{"compound": "MgO", "system": "-1.5% (001) biaxial strain", "method": "rigid-ion Morse (force field)", "E_strain [meV/atom]": 4.662, "half-trace of the in-plane stress tensor (compression negative) [GPa]": -5.427}
{"compound": "WTa", "space_group": "#123", "system": "superlattice with 3/3 periodicity", "method": "r2SCAN", "near-Fermi-level density of states (DOS, window half-width ≈ 0.4 eV) [states/eV per atom]": 0.661, "intraband plasma frequency ω_p (isotropic average) [eV]": 6.721, "ab-plane unscreened plasma frequency [eV]": 7.191, "bare c-axis plasma frequency ω_p,c [eV]": 5.663, "directionally averaged resistivity–mean free path product [10⁻¹⁶ Ω m²]": 7.334, "in-plane ρ_0 × λ (⊥ c) [10⁻¹⁶ Ω m²]": 6.331}